Calculated properties

## Os7CoSi8 [No. 221]
a learned potential, harmonic, on a structure that the potential relaxed and DFT didn't results
lowest Γ-point optical phonon frequency from a machine-learned potential (negative if imaginary): 99 1/cm
highest Γ-point phonon frequency without LO-TO splitting (machine-learning potential): 515 1/cm
lowest cell-doubling zone-boundary phonon frequency (MLIP, imaginary modes shown as negative): 68 1/cm
MLIP minimum phonon frequency ω_min (negative if imaginary, otherwise 0): 0 1/cm
maximum phonon frequency (machine-learning potential): 515 1/cm
average vibrational frequency calculated with a machine-learned force field: 235 1/cm

## AlIn3Li4Si4 [No. 215]
r2SCAN+rVV10 results
net magnetization: 0.0 μB per atom

## RbTiTaO5 [Pnma], temperature: 300
r2SCAN+rVV10 results
lattice contribution to the c-axis thermal conductivity at 300 K from Boltzmann transport theory at the r2SCAN level: 1.17 W/m·K

## CaAg2O2Br2 [No. 12], (001) surface
r2SCAN+rVV10 results
ionization potential: 5.5 eV

## Cr4C3N [No. 187], (30-31) surface, no spin
r2SCAN meta-GGA results
surface formation energy: 3.5 J m⁻²

## V3AlC2 [P63/mmc], (10-10) surface
r2SCAN meta-GGA results
surface formation energy: 2.2 J m⁻²

## Sn3In3Li2 [No. 164]
r2SCAN meta-GGA results
formation energy: -0.2 eV/atom

## RhGaSe3 [No. 160]
DD-r2SCANH with spin-orbit coupling results
offset of the lowest direct gap above the band gap computed with DD-r²SCANH: 0.36 eV